Computed values

* (101) facet of SiO<sub>2</sub> (α-cristobalite) terminated by NH<sub>2</sub> at an areal density of 4.9 nm⁻², band of the Si-N stretch of NH bonded to Hf and Si (mixed with the motion of the slab's own bonds; one mode per cell) at the reacting site after the step N-H* + HfCl4 → N-HfCl3* + HCl, 1.6 nm² per periodic cell: rev-vdW-DF2 (remark: not checked against measurements; one of several forms of this termination; the product may have lower forms) infrared band strength per cell for out-of-plane polarisation 190 km/mol
* AlN(10-10) surface with each top-layer Al capped by one OH and each top-layer N by one H, band of the O-H stretch of weakly hydrogen-bonded OH bonded to Al (3 modes per cell) at the reacting site before the step O-H* + Hf(NMe2)4 → O-Hf(NMe2)3* + HNMe2, 0.9 nm² per periodic cell: r²SCAN+rVV10 (remark: not checked against measurements) infrared band strength per cell for out-of-plane polarisation 42 km/mol
* β-Si<sub>3</sub>N<sub>4</sub>(0001) with OH and NH coverages of 6.0 and 6.0 nm⁻², band of the Si-O stretch of OH bonded to Si (the higher in wavenumber of 2 such; one mode per cell), 1.5 nm² per periodic cell: PBEsol (remark: not checked against measurements; rough, from few k-points) total in-plane IR intensity per cell (both components added) 0.5 km/mol
* amorphous InGaZnO4 with 6.9 OH per nm², band of the Ga-O stretch of O bonded to Al, Ga and In (mixed with the Al-O stretch of O bonded to Al, Ga and In; skeletal bend at In bonded to five O; one mode per cell) at the reacting site after the step O-H* + AlMe3 → O-AlMe2* + CH4, 1.2 nm² cell: PBEsol (remark: not checked against measurements; one small patch, and a learned potential made the glass; the product may have lower forms) infrared band strength per cell for out-of-plane polarisation 26 km/mol
* Mo(110) bearing 0.5 ML O at threefold hollow sites in a (2×1) arrangement, band of the rock of CH3 bonded to N (the 2nd highest in wavenumber of 4 such; one mode per cell) at the reacting site after the step SiMe3(NMe2) → SiMe3* + NMe2*, 1.1 nm² per periodic cell: PBEsol (remark: not checked against measurements; the product may have lower forms) infrared band strength per cell for out-of-plane polarisation 0.9 km/mol
* hydroxyl-terminated α-Al<sub>2</sub>O<sub>3</sub>(0001) (15.3 μ-OH/nm²), band of the bend of OH bonded to two Al (mixed with the rock of CH3 bonded to Si; the lower in wavenumber of 2 such; 3 modes per cell) at the reacting site before the step O-SiMe3* + ZnEt2 → O-ZnEt* + SiMe3Et (earlier: SiMe3(NMe2) binds at O-H and loses NMe2 as HNMe2), 1.4 nm² per periodic cell: rev-vdW-DF2 (remark: not checked against measurements) infrared band strength per cell for out-of-plane polarisation 31 km/mol
* otherwise H-covered Si(110), band of the Si-Si stretch of SiH3 bonded to Si (mixed with the Si-Si stretch of SiH2 bonded to two Si; motion of the slab's own bonds; one mode per cell) at the reacting site before the step Si2H5* → SiH* + SiH4(g) (at two bonded surface atoms (Si-Si2H5 and Si-H)), 1.3 nm² cell: r²SCAN+rVV10 (remark: not checked against measurements; less sure, as it couples to atoms that were held) infrared band strength per cell for out-of-plane polarisation 0.3 km/mol
* Ga<sub>2</sub>O<sub>3</sub>(010) (β phase, clean surface), band of the skeletal bend at Si bonded to three C and O (mixed with the antisymmetric Ga-O stretch of O bonded to two Ga and Si; skeletal bend at N bonded to two C and two Ga; one mode per cell) at the reacting site after the step SiMe3(NMe2) → SiMe3* + NMe2*, 1.4 nm² per periodic cell: rev-vdW-DF2 (remark: not checked against measurements; the product may have lower forms) infrared band strength per cell for out-of-plane polarisation 0.2 km/mol